{"formula": "CaMgS2", "sg": "R-3m, no. 166", "case": "(11-20) face, 7.7 Å thick layer", "xc": "HSE06@PBE", "ionization potential [eV]": 5.47}
{"formula": "RbKPtCl6", "sg": "F-43m, no. 216", "xc": "PBEsol", "hole effective mass m_h* harmonically averaged over directions [m_0]": 2.457, "Hill shear modulus [GPa]": 8.23, "Young's modulus (Voigt–Reuss–Hill average) [GPa]": 20.86, "Γ-point frequency of the computational cell's topmost phonon branch [cm^-1]": 342.3, "mixing enthalpy with respect to Fm-3m K2PtCl6 and Fm-3m Rb2PtCl6 [meV per atom]": 0.833, "polycrystalline Poisson's ratio ν (Hill average)": 0.267}